Ge3TeSe2 in Pnma, temperature: 600, bands: hse06, carriers: electrons, doping: 19
functional: r²SCAN's bands fitted to HSE06's (with spin-orbit coupling)
HSE06+SOC band gap of the bands used: 1.05 eV